First-principles data

According to PBE0-D3(BJ) on r2SCAN+rVV10 geometries, one CO molecule in TiSi2O6 with an amorphous structure (at one cell's lowest site, centred 2.92 Å from the nearest atom of the undisturbed glass, closest contact C to Ti 2.50 Å) (remark: not checked against measurements; a learned potential made the glass; bonds of the glass change) has an incorporation energy E_inc (free-gas reference, negative means bound) of -0.24 eV.

At the DD-PBE0 on r2SCAN geometries level, Y interstitial in a-Ta2O5 (charge +3, Fermi level at mid-gap, mean over cells' lowest sites) (remark: not checked against measurements; a learned potential made the glass) shows an insertion energy relative to an isolated Y atom of -11.79 eV.

According to r2SCAN+rVV10 on r2SCAN geometries, an interstitial Ir atom in amorphous hydrogenated silicon carbonitride, a-SiCN:H, containing 21 at.% H (charge +2, Fermi level at mid-gap, mean over cells' lowest sites) (remark: not checked against measurements; the glass is a bond-switching model; the guest binds to a flaw of the glass in some cells; the glass settled further in some cells; an electronic state is unsure) has a solution energy referenced to bulk Ir of 1.74 eV and an insertion energy relative to an isolated Ir atom of -5.84 eV.

According to DFT (r2SCAN), interstitial C in Re in P63/mmc (most stable site, C next to 6 Re, C taken from diamond) (remark: this method missed its lab check on heats of solution) has a dissolution energy neglecting zero-point vibrations of 0.14 eV.

According to RPBE on r2SCAN geometries, the In_C defect in W2C in P-31m (the lowest of the inequivalent sites, rich limits set by the pure elements or spontaneous vacancies, ignoring other compounds) (remark: not checked against measurements) has a solution energy of In under W-rich conditions, relative to bulk In of 7.46 eV and a solution energy of In under C-rich conditions, relative to bulk In of 7.56 eV.

At the DFT (r2SCAN) level, vacancy-trapped fluorine in Pd in Fm-3m (F next to 12 Pd, including the vacancy's formation, F taken from F2 gas) (remark: not checked against measurements; run without spin, though r2SCAN would give the crystal moments) shows a dissolution energy neglecting zero-point vibrations of -0.14 eV and a dissolution energy including zero-point vibrational energy of -0.15 eV.

At the HSE06 on r2SCAN geometries level, Ru interstitial in a-MgAl2O4 (charge +4, Fermi level at mid-gap, mean over cells' lowest sites) (remark: not checked against measurements; a learned potential made the glass) shows an insertion energy relative to an isolated Ru atom of 0.32 eV.

At the DFT (r2SCAN) level, interstitial Ar in ZrN in Fm-3m (most stable site, Ar takes a site of N and pushes that atom out, Ar next to 4 N and 6 Zr, host N displaced off the lattice sites, Ar taken from Ar gas) (remark: not checked against measurements; the small cell strains the interstitial, raising its energy) shows a dissolution energy neglecting zero-point vibrations of 12.60 eV and a dissolution energy including zero-point vibrational energy of 12.66 eV.

At the optB86b-vdW on r2SCAN geometries level, the In_Mo defect in Mo3Si in Pm-3n (rich limits set by the pure elements or spontaneous vacancies, ignoring other compounds) (remark: not checked against measurements) shows a solution energy of In under Mo-rich conditions, relative to bulk In of 3.28 eV and a solution energy of In under Si-rich conditions, relative to bulk In of 2.87 eV.

According to r2SCAN+rVV10, one triplet O2 molecule in amorphous HfO2 (at one cell's lowest site, centred 1.62 Å from the nearest atom of the undisturbed glass, closest contact O to Hf 2.27 Å) (remark: not checked against measurements; a learned potential made the glass; bonds of the glass change; the search can miss sites where the gas takes an electron or reacts) has an incorporation energy E_inc (free-gas reference, negative means bound) of 1.73 eV and a zero-point correction to the dissolution energy of 0.06 eV.

At the r2SCAN+rVV10 on r2SCAN geometries level, an extra Ir atom in amorphous HfAl2O5 (charge 0, mean over cells' lowest sites) (remark: not checked against measurements; a learned potential made the glass; the glass settled further in some cells) shows a solution energy referenced to bulk Ir of 3.78 eV and an insertion energy relative to an isolated Ir atom of -3.80 eV.

At the r2SCAN+rVV10 on rescaled r2SCAN geometries level, Cl trapped at a vacancy of W in WN in Pm-3m (Cl next to 3 W and 7 N, host N displaced off the lattice sites, including the vacancy's formation, Cl taken from HCl with release of H2, removed W referred to the pure element) (remark: not checked against measurements) shows a dissolution energy neglecting zero-point vibrations of 3.97 eV and a ZPE-corrected solution energy (ZPE from r2SCAN) of 3.98 eV.

According to PBEsol on r2SCAN geometries, the K_Si defect in Ti5Si3 in P63/mcm (remark: not checked against measurements) has a dissolution energy of K with elemental bulk K and Si as reference states of 7.98 eV.

According to DFT (r2SCAN), V on Ru's site in Ru2Al3 in I4/mmm (rich limits set by the pure elements or spontaneous vacancies, ignoring other compounds) (remark: not checked against measurements) has a solution energy of V under Ru-rich conditions, relative to bulk V of 1.38 eV and a solution energy of V under Al-rich conditions, relative to bulk V of -0.53 eV.

According to DFT (r2SCAN), the Co_i defect in TiSi2 in Cmcm (remark: not checked against measurements) has a solution energy of Co relative to bulk Co of -0.28 eV.

According to DFT (r2SCAN), Sn on Si's site in Ti3SiC2 in P63/mmc (remark: not checked against measurements) has a dissolution energy of Sn with elemental bulk Sn and Si as reference states of 0.42 eV.

At the r2SCAN+rVV10 on rescaled r2SCAN geometries level, one Br atom captured by the Al monovacancy in TiAl3 in I4/mmm (the lowest of the inequivalent Al sites, Br next to 4 Ti and 8 Al, including the vacancy's formation, Br taken from Br2 gas, removed Al referred to the pure element) (remark: not checked against measurements) shows a dissolution energy neglecting zero-point vibrations of 1.77 eV and a ZPE-corrected solution energy (ZPE from r2SCAN) of 1.79 eV.

According to RPBE on r2SCAN geometries, Pd on Nb's site in NbC in Fm-3m (remark: not checked against measurements; the ideal crystal is unstable in this method) has a dissolution energy of Pd with elemental bulk Pd and Nb as reference states of 4.47 eV.

According to DFT (r2SCAN), the Rh_W defect in W in Pm-3n (the lowest of the inequivalent sites) (remark: not checked against measurements) has a solution energy of Rh relative to bulk Rh of -0.05 eV.

According to RPBE on r2SCAN geometries, the Cr_Nb defect in NbN in P-6m2 (remark: not checked against measurements) has a dissolution energy of Cr with elemental bulk Cr and Nb as reference states of 1.81 eV.

At the RPBE on r2SCAN geometries level, the Pd_Mo defect in Mo3Al in Pm-3n (rich limits set by the pure elements or spontaneous vacancies, ignoring other compounds) (remark: not checked against measurements) shows a solution energy of Pd under Mo-rich conditions, relative to bulk Pd of 0.84 eV and a solution energy of Pd under Al-rich conditions, relative to bulk Pd of 0.53 eV.

At the PBEsol on r2SCAN geometries level, the Ge_i defect in Ta5N6 in P63/mcm (remark: not checked against measurements) shows a solution energy of Ge relative to bulk Ge of 4.23 eV.

At the PBEsol on r2SCAN geometries level, Mo interstitial in a-ZrSiO4 (charge +4, Fermi level at mid-gap, mean over cells' lowest sites) (remark: not checked against measurements; a learned potential made the glass) shows a solution energy referenced to bulk Mo of 1.75 eV and an insertion energy relative to an isolated Mo atom of -5.37 eV.

According to DFT (r2SCAN), W on Al's site in Ni2Al3 in P-3m1 (the lowest of the inequivalent sites, rich limits set by the pure elements or spontaneous vacancies, ignoring other compounds) (remark: not checked against measurements) has a solution energy of W under Ni-rich conditions, relative to bulk W of 1.52 eV and a solution energy of W under Al-rich conditions, relative to bulk W of 2.58 eV.

At the DFT (r2SCAN) level, the Sc_Al defect in OsAl in Pm-3m (rich limits set by the pure elements or spontaneous vacancies, ignoring other compounds) (remark: not checked against measurements) shows a solution energy of Sc under Os-rich conditions, relative to bulk Sc of -0.67 eV and a solution energy of Sc under Al-rich conditions, relative to bulk Sc of 0.21 eV.

At the DFT (r2SCAN) level, sp²-bonded a-BN with one extra Sr atom (charge 0, mean over cells' lowest sites) (remark: not checked against measurements; the glass is a bond-switching model; charge or spin leaves the guest in some cells; the glass settled further in some cells) shows a solution energy referenced to bulk Sr of -2.26 eV and an insertion energy relative to an isolated Sr atom of -4.09 eV.

According to PBEsol on r2SCAN geometries, the Ag_C defect in Mo2C in Pbcn (rich limits set by the pure elements or spontaneous vacancies, ignoring other compounds) (remark: not checked against measurements) has a solution energy of Ag under Mo-rich conditions, relative to bulk Ag of 6.84 eV and a solution energy of Ag under C-rich conditions, relative to bulk Ag of 7.45 eV.

At the RPBE on r2SCAN geometries level, the Li_Nb defect in NbSi2 in P6222 (remark: not checked against measurements) shows a dissolution energy of Li with elemental bulk Li and Nb as reference states of 2.41 eV.

At the optB86b-vdW on r2SCAN geometries level, the Ga_Ti defect in Ti2N in P42/mnm (rich limits set by the pure elements or spontaneous vacancies, ignoring other compounds) (remark: not checked against measurements) shows a solution energy of Ga under Ti-rich conditions, relative to bulk Ga of 3.10 eV and a solution energy of Ga under N-rich conditions, relative to bulk Ga of 0.93 eV.

At the RPBE on r2SCAN geometries level, the K_Sc defect in Al3Sc in Pm-3m (remark: not checked against measurements) shows a dissolution energy of K with elemental bulk K and Sc as reference states of 4.04 eV.

At the RPBE on r2SCAN geometries level, the In_P defect in MoP in P-6m2 (rich limits set by the pure elements or spontaneous vacancies, ignoring other compounds) (remark: not checked against measurements) shows a solution energy of In under Mo-rich conditions, relative to bulk In of 2.28 eV and a solution energy of In under P-rich conditions, relative to bulk In of 3.54 eV.

According to rev-vdW-DF2 on r2SCAN+rVV10 geometries, one Kr atom in InGaZnO4 with an amorphous structure (at one cell's lowest site, centred 1.2 Å from the nearest atom of the undisturbed glass, closest contact Kr to O 2.70 Å) (remark: not checked against measurements; a learned potential made the glass; bonds of the glass change) has an incorporation energy E_inc (free-gas reference, negative means bound) of 2.15 eV.